4H-SiC (P63mc), Sc on Si's site next to a vacancy of C, on the hexagonal site of C and the quasi-cubic site of Si, net spin 1 μB at charge 0 and 0 μB at charge -1 by r2SCAN + one-dimensional multiphonon theory with HSE06 coupling (remark: the spin is unsure; from an extrapolated curve; such values missed their lab check badly, and real capture can be far faster) → direct nonradiative multiphonon electron capture cross section at T = 300 K, initial charge state 0 3.9e-16 cm²
beta-Si3N4, nitrogen vacancy adjacent to an aluminum atom occupying a silicon lattice site, at the N site with 3 Si neighbors (average distance 1.73 Å), spin moment 0 μB in the 0 charge state and 1 μB in the -1 charge state by r2SCAN + one-dimensional multiphonon theory with HSE06 coupling (remark: other routes probably dominate; such values missed their lab check badly, and real capture can be far faster) → hole capture cross section by direct multiphonon emission at 300 K for the defect in charge state -1 8.4e-21 cm²
beta-Ga2O3 (C2/m), vanadium (V, which isn't a vacancy) on Ga's site, on the Ga site with 4 O neighbours at a mean 1.84 Å, net spin 0 μB at charge +2 and 1 μB at charge +1, in a metastable form at charge +1 by HISS + one-dimensional multiphonon theory with HSE06 coupling (remark: the host also self-traps holes; the repulsion is overstated; such values missed their lab check badly, and real capture can be far faster) → hole capture cross section by direct multiphonon emission at 300 K for the defect in charge state +1 9.2e-22 cm²
corundum (Al2O3), gold atom occupying an aluminum lattice site, M_tot = 0 μ_B at q = +2, M_tot = 1 μ_B at q = +1 by HISS + one-dimensional multiphonon theory with HSE06 coupling (remark: such values missed their lab check badly, and real capture can be far faster) → hole capture cross section by direct multiphonon emission at 300 K for the defect in charge state +1 5.7e-22 cm²